Calculated properties

HSE06 predicts that a V_Ge center in the near-interface region of SiO2-on-Si0.75Ge0.25(001) with Si0.75Ge0.25 strained in plane to Si (in the Si0.75Ge0.25, 6.3 Å away from interface 1, site bonded to 1 germanium and 3 silicon atoms) (remark: one site in one model) has a total spin magnetization in charge state -1 of 1 μB, a d(Si–Si), shortest across the vacancy in the -1 charge state of 2.78 Å and a maximum on-site spin moment from Hirshfeld partitioning, on Si, charge state -1 of 0.45 μB.
r2SCAN+rVV10 predicts that rutile TiO2 ((101) film strained 25% of the way to the lattice of IrO2, space group P21/c) (remark: not checked against measurements) has a strain-induced energy change ΔE from the zero-stress state of 0.6 meV per formula unit, a mean in-plane stress (positive for tension) of -0.8 GPa, an in-plane film strain due to the basal lattice mismatch (positive if tensile) of -0.60 % and an ε_in-plane imposed through lattice constant c (tensile strain positive) of 1.78 %.